{"compound": "copper molybdate-III", "space_group": "P-1", "system": "Co dopant on a Mo site, site fraction 1/4", "method": "PBEsol", "remark": "not the ground state; doubtful: the moment doesn't fit the electron count, so bands are partly filled on this k-mesh", "density of states within about 0.4 eV of the Fermi level [states/eV per atom]": 0.428, "spin polarisation near the Fermi level [%]": -14.15, "net spin moment of the cell [μB]": 2.402, "largest spin moment on one atom [μB]": 1.101}
{"compound": "Ga3Rh2Sr2", "space_group": "C2/m", "method": "HSE06", "density of states within about 0.4 eV of the Fermi level [states/eV per atom]": 0.344}
{"compound": "Ag3Sb2Sn2", "space_group": "P-1", "method": "PBEsol", "density of states within about 0.4 eV of the Fermi level [states/eV per atom]": 0.412}
{"compound": "fcc Ir", "space_group": "Fm-3m", "system": "Ag substituting for Ir, 3.7% Ag", "method": "r²SCAN", "density of states within about 0.4 eV of the Fermi level [states/eV per atom]": 0.951}
{"compound": "CMoNNb", "space_group": "P-6m2", "system": "Mn dopant on a Mo site, site fraction 1/8", "method": "r²SCAN", "density of states within about 0.4 eV of the Fermi level [states/eV per atom]": 0.384}
{"compound": "NbNi2", "space_group": "P63/mmc", "system": "neutral Ni-site vacancy (site 1 of 2), 36-atom simulation cell", "method": "r²SCAN", "density of states within about 0.4 eV of the Fermi level [states/eV per atom]": 1.257}
{"compound": "monoclinic Pt3Si", "method": "r2SCAN+rVV10", "density of states within about 0.4 eV of the Fermi level [states/eV per atom]": 0.311}
{"compound": "δ-Al3Ni2", "system": "Ge dopant on a Ni site, site fraction 1/12", "method": "WC", "density of states within about 0.4 eV of the Fermi level [states/eV per atom]": 0.226}
{"compound": "CSi5", "space_group": "P2/m", "system": "B dopant on a C site, site fraction 1/4", "method": "GFN1-xTB (tight binding)", "density of states within about 0.4 eV of the Fermi level [states/eV per atom]": 0.284}
{"compound": "Ni5Al2Ge", "space_group": "C2/m", "method": "HSE06", "density of states within about 0.4 eV of the Fermi level [states/eV per atom]": 0.337}
{"compound": "Al3La9N2", "space_group": "P-3m1", "system": "Cd dopant on an Al site (site 2 of 2), site fraction 1/6", "method": "PBEsol", "density of states within about 0.4 eV of the Fermi level [states/eV per atom]": 0.928}
{"compound": "rock-salt InAs", "space_group": "Fm-3m", "method": "r2SCAN+D3(BJ)+SOC", "density of states within about 0.4 eV of the Fermi level [states/eV per atom]": 0.513}
{"compound": "Al3PtRu4Ti2", "space_group": "Cm", "method": "r²SCAN", "density of states within about 0.4 eV of the Fermi level [states/eV per atom]": 0.344}
{"compound": "V7Sn", "space_group": "I4/mmm", "system": "Nb substituting for V (8-fold site), 1 in 28", "method": "HSE06", "density of states within about 0.4 eV of the Fermi level [states/eV per atom]": 0.767}
{"compound": "Cu3Mg2Ni", "space_group": "R-3m", "method": "vdW-DF-cx", "density of states within about 0.4 eV of the Fermi level [states/eV per atom]": 0.397}
{"compound": "Ba5BiGe2", "space_group": "I4/mcm", "system": "neutral Ge-site vacancy, 32-atom simulation cell", "method": "r2SCAN+SOC", "density of states within about 0.4 eV of the Fermi level [states/eV per atom]": 0.541}